{"formula": "Sc2Ti2O7", "sg": "No. 227", "xc": "HSE06", "theoretical minimum direct band gap [eV]": 4.01}
{"formula": "orthorhombic Sm(CO3)(OH)", "sg": "No. 19", "xc": "r2SCAN", "density ρ [g cm⁻³]": 5.12, "E_hull (compound itself excluded from the hull) [meV per atom]": -17}
{"formula": "CdTe2", "sg": "Pa-3", "xc": "r²SCAN+rVV10", "shear modulus G [GPa]": 18, "modulus of elasticity [GPa]": 47}
{"formula": "VGe2", "sg": "No. 180", "xc": "r2SCAN", "density ρ [g cm⁻³]": 7.51, "E_hull (compound itself excluded from the hull) [meV per atom]": 94, "cohesive energy [eV atom⁻¹]": 4.26, "DOS at the Fermi level [per eV per atom]": 0.38}
{"formula": "PtAg3", "sg": "Pm-3m", "case": "(221) surface", "xc": "r2SCAN", "work function Φ [eV]": 4.56}
{"formula": "ordered BeSn0.5Si0.5As2 (1 0 0)", "sg": "No. 82", "xc": "r²SCAN+rVV10", "surface energy [J/m2]": 1.10}
{"formula": "Nd3Pt2 (0001)", "sg": "No. 148", "xc": "r²SCAN+rVV10", "surface energy [J/m2]": 1.15}
{"formula": "In2Te3", "sg": "No. 9", "experiment": "In2Te3 (F-43m): density = 5.78 g/cm³ (300 K), cohesive energy = 2.72 eV per atom (heats of formation)", "xc": "r²SCAN+rVV10", "density ρ [g cm⁻³]": 5.64, "E_hull (compound itself excluded from the hull) [meV per atom]": -6, "cohesive energy [eV atom⁻¹]": 2.96}